crystal, symmetry, functional, bulk modulus [GPa]
cubic Zn3Hf, Fm-3m, DFT-r2SCAN, 112
ScPtSi, Pnma, DFT-r2SCAN, 161